formula & case & method & remark & wavenumber of the rigid-layer shear mode [cm⁻¹] & layer-breathing mode (LBM) frequency for rigid layers [cm⁻¹] \\
\hline
S-Ga-Ga-Se-Se-Ga-Ga-S (bottom to top) Ga2SSe bilayer of GaSe-type layers in AbbA CbbC stacking & sites lettered from the bottom, anions in capitals & optB86b-vdW & not checked against measurements & 13.7 & 26.1 \\
parallel bilayer of Bi2Se3 in AbCaB AbCaB stacking & sites lettered from the bottom, anions in capitals & optB86b-vdW & not checked against measurements & 8.9 & 19.4 \\